First-principles data

r²SCAN gives L10 FeNi in P4/mmm (remark: doubtful: it includes the strain energy of another functional's geometry) a formation energy of -0.10 eV per atom.
GGA-PBEsol gives CoIn3 in P42/mnm a formation energy of -0.08 eV per atom.
PET-MAD-S 1.6 (machine-learned potential) predicts that Hf3Si5W4 in Cm has a formation energy of -0.06 eV per atom.
LAK predicts that O9Pb3SnZr2 in Cmmm (remark: doubtful: it includes the strain energy of another functional's geometry) has a formation energy of -2.43 eV per atom.
r2SCAN+rVV10 predicts that C11Pb in P-6m2 (remark: doubtful: it includes the strain energy of another functional's geometry) has a formation energy of 2.36 eV per atom.
GGA-PBE predicts that ReMn5Pt2 in Amm2 (remark: doubtful: it includes the strain energy of another functional's geometry) has a formation energy of -0.16 eV per atom.
PET-MAD-S 1.6 (machine-learned potential) gives AlN2Zr in R-3m a formation energy of -1.50 eV per atom.
PET-MAD-S 1.6 (machine-learned potential) predicts that Al3NP2 in P3m1 has a formation energy of -0.71 eV per atom.
GGA-PBE predicts that Cd3CoS4 in Amm2 has a formation energy of -0.46 eV per atom.
GGA-PBE gives cubic germanium monosulfide in Fm-3m a formation energy of -0.22 eV per atom. As measured, GeS (orthorhombic, Pnma) has a formation enthalpy of -69 kJ/mol.
GGA-PBEsol predicts that TiSiO4 in P21 (remark: doubtful: it relaxed to a cell whose proportions differ from the given one's by over 8%) has a formation energy of -2.87 eV per atom.
optB88-vdW predicts that MoS2TaTe2 in P3m1 has a formation energy of -0.67 eV per atom.
PET-MAD-S 1.6 (machine-learned potential) gives Mo4Ta in Fmmm a formation energy of -0.04 eV per atom.
GGA-PBE predicts that BiNaO2 in C2/m has a formation energy of -1.24 eV per atom.
GGA-PBE predicts that Al8Co4Nd in I4/mmm has a formation energy of -0.48 eV per atom.
GGA-PBE predicts that In2NiSn in P4/mmm has a formation energy of 0.03 eV per atom.
GGA-PBEsol predicts that Se4SnZr in Cmmm has a formation energy of -0.67 eV per atom.
SCAN gives Hf4N7NbZr2 in C2/m (remark: doubtful: it includes the strain energy of another functional's geometry) a formation energy of -1.86 eV per atom.
GGA-PBE gives CaGaAl2As in P3m1 a formation energy of -0.38 eV per atom.
r2SCAN+rVV10 predicts that ordered InP0.4As0.6 in Imm2 (remark: doubtful: it includes the strain energy of another functional's geometry) has a formation energy of -0.35 eV per atom.
r²SCAN gives ordered Ge0.5Si1.5C3 in R3m (remark: doubtful: it includes the strain energy of another functional's geometry) a formation energy of 0.73 eV per atom.
GGA-PBE gives BIn3N4 in P3m1 a formation energy of 0.25 eV per atom.
LDA predicts that Ge2O6Sn in C222 (remark: doubtful: it includes the strain energy of another functional's geometry) has a formation energy of -1.62 eV per atom.
GGA-PBEsol gives MgMnSeTe in Pm a formation energy of -0.54 eV per atom.
PW91 gives CdCu3S4 in Amm2 a formation energy of -0.16 eV per atom.
GGA-PBEsol predicts that CNScTi in R3m (remark: doubtful: it includes the strain energy of another functional's geometry) has a formation energy of -1.52 eV per atom.
PET-MAD-S 1.6 (machine-learned potential) predicts that Ba2HfTe6Zr in P-3m1 has a formation energy of -1.40 eV per atom.
LDA predicts that ordered In0.5Ga0.5As in Aem2 has a formation energy of -0.26 eV per atom.
r²SCAN gives CO4Ti in Pmn21 (remark: doubtful: it includes the strain energy of another functional's geometry) a formation energy of -1.53 eV per atom.
LDA predicts that scheelite-type AgTcO4 in I41/a has a formation energy of -1.48 eV per atom.
GGA-PBEsol gives calcium tungsten oxide in I41/a a formation energy of -2.69 eV per atom. In experiments on CaWO4 (I41/a), the formation enthalpy is -1645.2 kJ/mol, or -2.8418 eV/atom (single crystal, 298 K).
PET-MAD-S 1.6 (machine-learned potential) predicts that CaCu5 in F-43m has a formation energy of -0.04 eV per atom.